RbAuF6 (R-3) (temperature: 300) was studied in Boltzmann equation in PET-MAD, on a structure that the potential relaxed and DFT didn't, where its share of the heat-carrying phonons' scattering that is by four-phonon collisions at 300 K by the Boltzmann equation in a learned potential equals 25 % and its free path beyond which half of the heat is carried at 300 K by the Boltzmann equation in a learned potential equals 5.6 nm.